Compound & Symmetry & Theory & Lowest optical phonon frequency at Γ (imaginary shown as negative) [1/cm] \\
\hline
Ag₂CuSn & Pmn2₁ & MACE-MPA-0 (machine-learned potential) & 57.99 \\